Compound; Space group; Case; Functional; Remark; Result
MgO; -; complex of a vacant Mg site and a vacant O site, charge-state-specific ground-state geometry; hybrid DFT (HSE06); not checked against measurements; "change in defect formation energy at -1.5% volumetric strain under hydrostatic deformation, charge state -2, Fermi level at the VBM 95 meV; change in defect formation energy at +1.5% volumetric strain under hydrostatic deformation, charge state -2, Fermi level at the VBM -104 meV; formation energy relative to the unstrained crystal at -2% biaxial strain in the (001) plane, most stable orientation, defect charge -2, Fermi energy at the valence band edge 2 meV; formation energy relative to the unstrained crystal at +2% biaxial strain in the (001) plane, most stable orientation, defect charge -2, Fermi energy at the valence band edge -319 meV; E_form(ε = -1%) − E_form(ε = 0), uniaxial σ ∥ [110], q = -2, EF = EV, lowest-energy orientation -32 meV; E_form(ε = +1%) − E_form(ε = 0), uniaxial σ ∥ [110], q = -2, EF = EV, lowest-energy orientation -146 meV"
wurtzite AlN; P63mc; Ru on Al's site, in its lowest form at each charge; hybrid DFT (HSE06); not checked against measurements; "change in defect formation energy at -1.5% volumetric strain under hydrostatic deformation, charge state +1, Fermi level at the VBM 69 meV; change in defect formation energy at +1.5% volumetric strain under hydrostatic deformation, charge state +1, Fermi level at the VBM -67 meV; formation energy at -2% (001) biaxial strain relative to the unstrained crystal, charge state +1, Fermi level at the valence band maximum 50 meV; formation energy at +2% (001) biaxial strain relative to the unstrained crystal, charge state +1, Fermi level at the valence band maximum -42 meV; E_form(ε = -1%) − E_form(ε = 0), uniaxial σ ∥ [100], q = +1, EF = EV, lowest-energy orientation 4 meV; E_form(ε = +1%) − E_form(ε = 0), uniaxial σ ∥ [100], q = +1, EF = EV, lowest-energy orientation -7 meV"
diamond cubic Si; Fd-3m; B on Si's site next to In on Si's site, in its lowest form at each charge; hybrid DFT (HSE06); -; "change in defect formation energy at -1.5% volumetric strain under hydrostatic deformation, charge state -1, Fermi level at the VBM -47 meV; change in defect formation energy at +1.5% volumetric strain under hydrostatic deformation, charge state -1, Fermi level at the VBM 41 meV; formation energy relative to the unstrained crystal at -2% biaxial strain in the (001) plane, most stable orientation, defect charge -1, Fermi energy at the valence band edge -213 meV; formation energy relative to the unstrained crystal at +2% biaxial strain in the (001) plane, most stable orientation, defect charge -1, Fermi energy at the valence band edge -130 meV; E_form(ε = -1%) − E_form(ε = 0), uniaxial σ ∥ [110], q = -1, EF = EV, lowest-energy orientation -114 meV; E_form(ε = +1%) − E_form(ε = 0), uniaxial σ ∥ [110], q = -1, EF = EV, lowest-energy orientation -38 meV"
zinc blende SiGe; -; complex of a B dopant on a Ge site and a P dopant on a Ge site, ordered alloy, lowest-energy configuration for each charge state; hybrid DFT (HSE06); not checked against measurements; "formation energy change ΔE_form of the defect in charge state 0 for a -1.5% hydrostatic change in cell volume -229 meV; formation energy change ΔE_form of the defect in charge state 0 for a +1.5% hydrostatic change in cell volume 220 meV; formation energy relative to the unstrained crystal at -2% biaxial strain in the (001) plane, most stable orientation, defect charge 0 -406 meV; formation energy relative to the unstrained crystal at +2% biaxial strain in the (001) plane, most stable orientation, defect charge 0 369 meV; change in defect formation energy at -1% strain under uniaxial stress along [110] for charge state 0, most favorable orientation -95 meV; change in defect formation energy at +1% strain under uniaxial stress along [110] for charge state 0, most favorable orientation 89 meV"
HfO2; Pca21, No. 29; Sr dopant on a Hf site, charge-state-specific ground-state geometry; hybrid DFT (HSE06); not checked against measurements; "formation energy change ΔE_form of the defect in charge state 0 for a -1.5% hydrostatic change in cell volume 308 meV; formation energy change ΔE_form of the defect in charge state 0 for a +1.5% hydrostatic change in cell volume -305 meV; strain-induced shift in formation energy under -2% in-plane biaxial strain on (001), charge state q = 0 399 meV; strain-induced shift in formation energy under +2% in-plane biaxial strain on (001), charge state q = 0 -393 meV; ΔEf (q = 0) at -1% strain under uniaxial stress along [100] 80 meV; ΔEf (q = 0) at +1% strain under uniaxial stress along [100] -79 meV"
θ-Al2O3; -; vacant O site, charge-state-specific ground-state geometry; hybrid DFT (HSE06); "the supercell may bias an open shell's anisotropy; not checked against measurements"; "change in defect formation energy at -1.5% volumetric strain under hydrostatic deformation, charge state -1, Fermi level at the VBM 17 meV; change in defect formation energy at +1.5% volumetric strain under hydrostatic deformation, charge state -1, Fermi level at the VBM -25 meV; formation energy at -2% (001) biaxial strain relative to the unstrained crystal, charge state -1, Fermi level at the valence band maximum -66 meV; formation energy change ΔE_form at the VBM for defect charge -1 (uniaxial stress ∥ [100], -1% strain) 16 meV; formation energy change ΔE_form at the VBM for defect charge -1 (uniaxial stress ∥ [100], +1% strain) -19 meV"
α-CaF2; -; complex of a vacant Ca site and a vacant F site, charge-state-specific ground-state geometry; hybrid DFT (HSE06); not checked against measurements; "change in defect formation energy at -1.5% volumetric strain under hydrostatic deformation, charge state -1, Fermi level at the VBM 76 meV; change in defect formation energy at +1.5% volumetric strain under hydrostatic deformation, charge state -1, Fermi level at the VBM -87 meV; formation energy relative to the unstrained crystal at -2% biaxial strain in the (001) plane, most stable orientation, defect charge -1, Fermi energy at the valence band edge 41 meV; formation energy relative to the unstrained crystal at +2% biaxial strain in the (001) plane, most stable orientation, defect charge -1, Fermi energy at the valence band edge -332 meV; E_form(ε = -1%) − E_form(ε = 0), uniaxial σ ∥ [110], q = -1, EF = EV, lowest-energy orientation 3 meV; E_form(ε = +1%) − E_form(ε = 0), uniaxial σ ∥ [110], q = -1, EF = EV, lowest-energy orientation -46 meV"
bixbyite In2O3; Ia-3, No. 206; Rh dopant on an In site, charge-state-specific ground-state geometry; hybrid DFT (HSE06); "the supercell may bias an open shell's anisotropy; not checked against measurements"; "change in defect formation energy at -1.5% volumetric strain under hydrostatic deformation, charge state +1, Fermi level at the VBM -109 meV; change in defect formation energy at +1.5% volumetric strain under hydrostatic deformation, charge state +1, Fermi level at the VBM 104 meV; formation energy relative to the unstrained crystal at -2% biaxial strain in the (001) plane, most stable orientation, defect charge +1, Fermi energy at the valence band edge -140 meV; formation energy relative to the unstrained crystal at +2% biaxial strain in the (001) plane, most stable orientation, defect charge +1, Fermi energy at the valence band edge 157 meV; E_form(ε = -1%) − E_form(ε = 0), uniaxial σ ∥ [110], q = +1, EF = EV, lowest-energy orientation -34 meV; E_form(ε = +1%) − E_form(ε = 0), uniaxial σ ∥ [110], q = +1, EF = EV, lowest-energy orientation 17 meV"
Mo; Im-3m; Mn on Mo's site; DFT-PBEsol; "a doubtful electronic state; this method missed its lab check"; "change in defect formation energy at -1.5% volumetric strain under hydrostatic deformation -93 meV; change in defect formation energy at +1.5% volumetric strain under hydrostatic deformation 83 meV; ΔEf at +2% biaxial strain in the (110) plane 105 meV; strain-induced shift in formation energy, uniaxial stress along [100], ε = -1% -32 meV; strain-induced shift in formation energy, uniaxial stress along [100], ε = +1% 25 meV"
zinc blende BN; -; complex of an O dopant on a N site and a vacant B site, charge-state-specific ground-state geometry; hybrid DFT (HSE06); not checked against measurements; "change in defect formation energy at -1.5% volumetric strain under hydrostatic deformation, charge state -2, Fermi level at the VBM 73 meV; change in defect formation energy at +1.5% volumetric strain under hydrostatic deformation, charge state -2, Fermi level at the VBM -85 meV; formation energy relative to the unstrained crystal at -2% biaxial strain in the (001) plane, most stable orientation, defect charge -2, Fermi energy at the valence band edge -110 meV; formation energy relative to the unstrained crystal at +2% biaxial strain in the (001) plane, most stable orientation, defect charge -2, Fermi energy at the valence band edge -584 meV; E_form(ε = -1%) − E_form(ε = 0), uniaxial σ ∥ [110], q = -2, EF = EV, lowest-energy orientation -78 meV; E_form(ε = +1%) − E_form(ε = 0), uniaxial σ ∥ [110], q = -2, EF = EV, lowest-energy orientation -148 meV"
beta-Si3N4; P63/m; interstitial Pt, in its lowest form at each charge; hybrid DFT (HSE06); not checked against measurements; "change in defect formation energy at -1.5% volumetric strain under hydrostatic deformation, charge state -2, Fermi level at the VBM 96 meV; change in defect formation energy at +1.5% volumetric strain under hydrostatic deformation, charge state -2, Fermi level at the VBM -99 meV; formation energy at -2% (001) biaxial strain relative to the unstrained crystal, charge state -2, Fermi level at the valence band maximum 20 meV; formation energy at +2% (001) biaxial strain relative to the unstrained crystal, charge state -2, Fermi level at the valence band maximum -36 meV; E_form(ε = -1%) − E_form(ε = 0), uniaxial σ ∥ [100], q = -2, EF = EV, lowest-energy orientation -22 meV; E_form(ε = +1%) − E_form(ε = 0), uniaxial σ ∥ [100], q = -2, EF = EV, lowest-energy orientation -23 meV"
Cu; -; substitutional Be atom; DFT-PBEsol; this method missed its lab check; "change in defect formation energy at -1.5% volumetric strain under hydrostatic deformation -45 meV; change in defect formation energy at +1.5% volumetric strain under hydrostatic deformation 42 meV; ΔEf at -2% biaxial strain in the (111) plane -93 meV; ΔEf at +2% biaxial strain in the (111) plane 55 meV; strain-induced shift in formation energy, uniaxial stress along [100], ε = -1% -7 meV; strain-induced shift in formation energy, uniaxial stress along [100], ε = +1% 3 meV"
4H-SiC; P63mc, No. 186; complex of an Al dopant on a Si site and an interstitial H atom, charge-state-specific ground-state geometry; hybrid DFT (HSE06); not checked against measurements; "formation energy change ΔE_form of the defect in charge state 0 for a -1.5% hydrostatic change in cell volume 137 meV; formation energy change ΔE_form of the defect in charge state 0 for a +1.5% hydrostatic change in cell volume -141 meV; strain-induced shift in formation energy under -2% in-plane biaxial strain on (001), charge state q = 0 320 meV; strain-induced shift in formation energy under +2% in-plane biaxial strain on (001), charge state q = 0 -315 meV; change in defect formation energy at -1% strain under uniaxial stress along [100] for charge state 0, most favorable orientation 58 meV; change in defect formation energy at +1% strain under uniaxial stress along [100] for charge state 0, most favorable orientation -72 meV"
θ-TaN; P-6m2; Zr on Ta's site; DFT-PBEsol; "a doubtful electronic state; not checked against measurements"; "change in defect formation energy at -1.5% volumetric strain under hydrostatic deformation 94 meV; change in defect formation energy at +1.5% volumetric strain under hydrostatic deformation -95 meV; ΔEf at -2% biaxial strain in the (001) plane 222 meV; ΔEf at +2% biaxial strain in the (001) plane -230 meV; strain-induced shift in formation energy, uniaxial stress along [100], ε = -1% 42 meV; strain-induced shift in formation energy, uniaxial stress along [100], ε = +1% -38 meV"
ZnO; -; complex of a Cu dopant on a Zn site and an interstitial H atom, charge-state-specific ground-state geometry; hybrid DFT (HSE06); not checked against measurements; "change in defect formation energy at -1.5% volumetric strain under hydrostatic deformation, charge state +1, Fermi level at the VBM 110 meV; change in defect formation energy at +1.5% volumetric strain under hydrostatic deformation, charge state +1, Fermi level at the VBM -110 meV; formation energy at -2% (001) biaxial strain relative to the unstrained crystal, charge state +1, Fermi level at the valence band maximum 288 meV; formation energy at +2% (001) biaxial strain relative to the unstrained crystal, charge state +1, Fermi level at the valence band maximum -310 meV; E_form(ε = -1%) − E_form(ε = 0), uniaxial σ ∥ [100], q = +1, EF = EV, lowest-energy orientation 58 meV; E_form(ε = +1%) − E_form(ε = 0), uniaxial σ ∥ [100], q = +1, EF = EV, lowest-energy orientation -29 meV"
monoclinic Ga2O3; -; complex of a Ti dopant on a Ga site and the O self-interstitial, charge-state-specific ground-state geometry; hybrid DFT (HSE06); not checked against measurements; "change in defect formation energy at -1.5% volumetric strain under hydrostatic deformation, charge state +1, Fermi level at the VBM 136 meV; change in defect formation energy at +1.5% volumetric strain under hydrostatic deformation, charge state +1, Fermi level at the VBM -134 meV; formation energy at -2% (001) biaxial strain relative to the unstrained crystal, charge state +1, Fermi level at the valence band maximum 226 meV; formation energy change ΔE_form at the VBM for defect charge +1 (uniaxial stress ∥ [100], -1% strain) 3 meV; formation energy change ΔE_form at the VBM for defect charge +1 (uniaxial stress ∥ [100], +1% strain) -5 meV"
Rh; -; substitutional Mg atom; DFT-PBEsol; this method missed its lab check; "change in defect formation energy at -1.5% volumetric strain under hydrostatic deformation 45 meV; change in defect formation energy at +1.5% volumetric strain under hydrostatic deformation -51 meV; ΔEf at -2% biaxial strain in the (111) plane 68 meV; ΔEf at +2% biaxial strain in the (111) plane -116 meV; strain-induced shift in formation energy, uniaxial stress along [100], ε = -1% 10 meV; strain-induced shift in formation energy, uniaxial stress along [100], ε = +1% -15 meV"
GaN; -; Ga self-interstitial, charge-state-specific ground-state geometry; hybrid DFT (HSE06); not checked against measurements; "change in defect formation energy at -1.5% volumetric strain under hydrostatic deformation, charge state +1, Fermi level at the VBM 369 meV; change in defect formation energy at +1.5% volumetric strain under hydrostatic deformation, charge state +1, Fermi level at the VBM -358 meV; formation energy at -2% (001) biaxial strain relative to the unstrained crystal, charge state +1, Fermi level at the valence band maximum 340 meV; formation energy at +2% (001) biaxial strain relative to the unstrained crystal, charge state +1, Fermi level at the valence band maximum -260 meV; E_form(ε = -1%) − E_form(ε = 0), uniaxial σ ∥ [100], q = +1, EF = EV, lowest-energy orientation 74 meV; E_form(ε = +1%) − E_form(ε = 0), uniaxial σ ∥ [100], q = +1, EF = EV, lowest-energy orientation -77 meV"
InGaZnO4; P2/m, No. 10; P dopant on an O site, ordered cation distribution, stable (not metastable) configuration for each charge state; hybrid DFT (HSE06); not checked against measurements; "change in defect formation energy at -1.5% volumetric strain under hydrostatic deformation, charge state +1, Fermi level at the VBM 313 meV; change in defect formation energy at +1.5% volumetric strain under hydrostatic deformation, charge state +1, Fermi level at the VBM -336 meV; formation energy at -2% (001) biaxial strain relative to the unstrained crystal, charge state +1, Fermi level at the valence band maximum -82 meV; formation energy at +2% (001) biaxial strain relative to the unstrained crystal, charge state +1, Fermi level at the valence band maximum -2 meV; formation energy change ΔE_form at the VBM for defect charge +1 (uniaxial stress ∥ [100], -1% strain) -4 meV; formation energy change ΔE_form at the VBM for defect charge +1 (uniaxial stress ∥ [100], +1% strain) 2 meV"
β-NiAl; -; W dopant on a Ni site; DFT-PBEsol; not checked against measurements; "change in defect formation energy at -1.5% volumetric strain under hydrostatic deformation 144 meV; change in defect formation energy at +1.5% volumetric strain under hydrostatic deformation -136 meV; ΔEf at -2% biaxial strain in the (001) plane 91 meV; ΔEf at +2% biaxial strain in the (001) plane -170 meV; strain-induced shift in formation energy, uniaxial stress along [100], ε = -1% 15 meV; strain-induced shift in formation energy, uniaxial stress along [100], ε = +1% -24 meV"
Al; -; substitutional Ir atom; DFT-PBEsol; this method missed its lab check; "change in defect formation energy at -1.5% volumetric strain under hydrostatic deformation -76 meV; change in defect formation energy at +1.5% volumetric strain under hydrostatic deformation 78 meV; ΔEf at -2% biaxial strain in the (111) plane -94 meV; ΔEf at +2% biaxial strain in the (111) plane 116 meV; strain-induced shift in formation energy, uniaxial stress along [100], ε = -1% -10 meV; strain-induced shift in formation energy, uniaxial stress along [100], ε = +1% 22 meV"
face-centered cubic Co; -; substitutional Ir atom; RPBE; this method missed its lab check; "change in defect formation energy at -1.5% volumetric strain under hydrostatic deformation 82 meV; change in defect formation energy at +1.5% volumetric strain under hydrostatic deformation -76 meV; ΔEf at -2% biaxial strain in the (111) plane 180 meV; ΔEf at +2% biaxial strain in the (111) plane -137 meV; strain-induced shift in formation energy, uniaxial stress along [100], ε = -1% 15 meV; strain-induced shift in formation energy, uniaxial stress along [100], ε = +1% -13 meV"
HfZrO4; Pc, No. 7; Au dopant on a Hf site, ordered alloy, lowest-energy configuration for each charge state; hybrid DFT (HSE06); not checked against measurements; "change in defect formation energy at -1.5% volumetric strain under hydrostatic deformation, charge state -1, Fermi level at the VBM 17 meV; change in defect formation energy at +1.5% volumetric strain under hydrostatic deformation, charge state -1, Fermi level at the VBM -20 meV; formation energy at -2% (001) biaxial strain relative to the unstrained crystal, charge state -1, Fermi level at the valence band maximum -170 meV; formation energy at +2% (001) biaxial strain relative to the unstrained crystal, charge state -1, Fermi level at the valence band maximum 110 meV; formation energy change ΔE_form at the VBM for defect charge -1 (uniaxial stress ∥ [100], -1% strain) -4 meV; formation energy change ΔE_form at the VBM for defect charge -1 (uniaxial stress ∥ [100], +1% strain) 0 meV"
cubic diamond (C); -; substitutional N atom, charge-state-specific ground-state geometry; hybrid DFT (HSE06); -; "change in defect formation energy at -1.5% volumetric strain under hydrostatic deformation, charge state +1, Fermi level at the VBM -14 meV; change in defect formation energy at +1.5% volumetric strain under hydrostatic deformation, charge state +1, Fermi level at the VBM 14 meV; formation energy relative to the unstrained crystal at -2% biaxial strain in the (001) plane, most stable orientation, defect charge +1, Fermi energy at the valence band edge 106 meV; formation energy relative to the unstrained crystal at +2% biaxial strain in the (001) plane, most stable orientation, defect charge +1, Fermi energy at the valence band edge 280 meV; E_form(ε = -1%) − E_form(ε = 0), uniaxial σ ∥ [110], q = +1, EF = EV, lowest-energy orientation 43 meV; E_form(ε = +1%) − E_form(ε = 0), uniaxial σ ∥ [110], q = +1, EF = EV, lowest-energy orientation 70 meV"
Ru; -; substitutional Li atom; DFT-PBEsol; this method missed its lab check; "change in defect formation energy at -1.5% volumetric strain under hydrostatic deformation -49 meV; change in defect formation energy at +1.5% volumetric strain under hydrostatic deformation 35 meV; ΔEf at -2% biaxial strain in the (001) plane -172 meV; ΔEf at +2% biaxial strain in the (001) plane 71 meV; strain-induced shift in formation energy, uniaxial stress along [100], ε = -1% -30 meV; strain-induced shift in formation energy, uniaxial stress along [100], ε = +1% 16 meV"
B2 RuAl; Pm-3m, No. 221; Pt dopant on an Al site; DFT-PBEsol; not checked against measurements; "change in defect formation energy at -1.5% volumetric strain under hydrostatic deformation 69 meV; change in defect formation energy at +1.5% volumetric strain under hydrostatic deformation -62 meV; ΔEf at -2% biaxial strain in the (001) plane 82 meV; ΔEf at +2% biaxial strain in the (001) plane -97 meV; strain-induced shift in formation energy, uniaxial stress along [100], ε = -1% 14 meV; strain-induced shift in formation energy, uniaxial stress along [100], ε = +1% -17 meV"
bixbyite Y2O3; -; O self-interstitial, charge-state-specific ground-state geometry; hybrid DFT (HSE06); "the supercell may bias an open shell's anisotropy; not checked against measurements"; "change in defect formation energy at -1.5% volumetric strain under hydrostatic deformation, charge state +1, Fermi level at the VBM 127 meV; change in defect formation energy at +1.5% volumetric strain under hydrostatic deformation, charge state +1, Fermi level at the VBM -126 meV; formation energy relative to the unstrained crystal at -2% biaxial strain in the (001) plane, most stable orientation, defect charge +1, Fermi energy at the valence band edge 122 meV; formation energy relative to the unstrained crystal at +2% biaxial strain in the (001) plane, most stable orientation, defect charge +1, Fermi energy at the valence band edge -159 meV; E_form(ε = -1%) − E_form(ε = 0), uniaxial σ ∥ [110], q = +1, EF = EV, lowest-energy orientation 9 meV; E_form(ε = +1%) − E_form(ε = 0), uniaxial σ ∥ [110], q = +1, EF = EV, lowest-energy orientation -69 meV"
AlAs; -; Ge dopant on an Al site, charge-state-specific ground-state geometry; hybrid DFT (HSE06); not checked against measurements; "formation energy change ΔE_form of the defect in charge state 0 for a -1.5% hydrostatic change in cell volume 36 meV; formation energy change ΔE_form of the defect in charge state 0 for a +1.5% hydrostatic change in cell volume -37 meV; strain-induced shift in formation energy under -2% in-plane biaxial strain on (001), charge state q = 0 36 meV; strain-induced shift in formation energy under +2% in-plane biaxial strain on (001), charge state q = 0 -64 meV; ΔEf (q = 0) at -1% strain under uniaxial stress along [110] 8 meV; ΔEf (q = 0) at +1% strain under uniaxial stress along [110] -17 meV"
B20 CoSi; -; Ga dopant on a Co site; DFT-PBEsol; not checked against measurements; "change in defect formation energy at -1.5% volumetric strain under hydrostatic deformation 167 meV; change in defect formation energy at +1.5% volumetric strain under hydrostatic deformation -163 meV; ΔEf at -2% biaxial strain in the (001) plane 269 meV; ΔEf at +2% biaxial strain in the (001) plane -261 meV; strain-induced shift in formation energy, uniaxial stress along [100], ε = -1% 48 meV; strain-induced shift in formation energy, uniaxial stress along [100], ε = +1% -48 meV"
monoclinic ZrO2; -; Ir dopant on a Zr site, charge-state-specific ground-state geometry; hybrid DFT (HSE06); not checked against measurements; "change in defect formation energy at -1.5% volumetric strain under hydrostatic deformation, charge state -1, Fermi level at the VBM 10 meV; change in defect formation energy at +1.5% volumetric strain under hydrostatic deformation, charge state -1, Fermi level at the VBM 15 meV; formation energy at -2% (001) biaxial strain relative to the unstrained crystal, charge state -1, Fermi level at the valence band maximum -18 meV; formation energy at +2% (001) biaxial strain relative to the unstrained crystal, charge state -1, Fermi level at the valence band maximum 49 meV; formation energy change ΔE_form at the VBM for defect charge -1 (uniaxial stress ∥ [100], -1% strain) 44 meV; formation energy change ΔE_form at the VBM for defect charge -1 (uniaxial stress ∥ [100], +1% strain) -42 meV"
cubic BAs; -; vacant B site, charge-state-specific ground-state geometry; hybrid DFT (HSE06); "the spin is unsure; not checked against measurements"; "change in defect formation energy at -1.5% volumetric strain under hydrostatic deformation, charge state -1, Fermi level at the VBM -30 meV; change in defect formation energy at +1.5% volumetric strain under hydrostatic deformation, charge state -1, Fermi level at the VBM 19 meV; formation energy relative to the unstrained crystal at -2% biaxial strain in the (001) plane, most stable orientation, defect charge -1, Fermi energy at the valence band edge -418 meV; formation energy relative to the unstrained crystal at +2% biaxial strain in the (001) plane, most stable orientation, defect charge -1, Fermi energy at the valence band edge -278 meV; E_form(ε = -1%) − E_form(ε = 0), uniaxial σ ∥ [110], q = -1, EF = EV, lowest-energy orientation -138 meV; E_form(ε = +1%) − E_form(ε = 0), uniaxial σ ∥ [110], q = -1, EF = EV, lowest-energy orientation -79 meV"
anatase (TiO2); -; complex of an Al dopant on a Ti site and a vacant O site, charge-state-specific ground-state geometry; hybrid DFT (HSE06); not checked against measurements; "change in defect formation energy at -1.5% volumetric strain under hydrostatic deformation, charge state +1, Fermi level at the VBM 73 meV; E_form(ε = -1%) − E_form(ε = 0), uniaxial σ ∥ [100], q = +1, EF = EV, lowest-energy orientation -84 meV"